| Formula | System | Method | Remark | Result |
|---|---|---|---|---|
| amorphous In-Ga oxide (In:Ga = 1:5) | Ga atom (bonded to 4 O; 2.27 Å from the defect) at interstitial H (charge -1; as H on metal; nearest metals Ga at 1.5 Å, Ga at 2.3 Å, Ga at 2.9 Å, Ga at 3.3 Å and In at 3.4 Å) | HSE06 on r2SCAN geometries | such values missed their lab check; a learned potential made the glass; usually not the lowest form at this charge | ⁷¹Ga quadrupole coupling constant (C_Q) -20.4 MHz |
| amorphous oxide of Ga and Zn in the atomic ratio 5:1 | Ga atom (bonded to 5 O at 1.91 to 2.05 Å), quenched structure 3, no defects | r2SCAN | such values missed their lab check; a learned potential made the glass | ⁷¹Ga quadrupole coupling constant (C_Q) 13.4 MHz; quadrupolar asymmetry parameter η$_Q$ 0.59 |
| amorphous Ga2O3 | Ga atom (bonded to 4 O; 3.12 Å from the defect) at an O vacancy (charge +2; the missing O was bonded to 3 Ga; nearest metals Ga at 2.1 Å, Ga at 2.2 Å, Ga at 3.0 Å, Ga at 3.1 Å and Ga at 3.3 Å) | LAK on r2SCAN geometries | such values missed their lab check; a learned potential made the glass | ⁷¹Ga quadrupole coupling constant (C_Q) -16.6 MHz |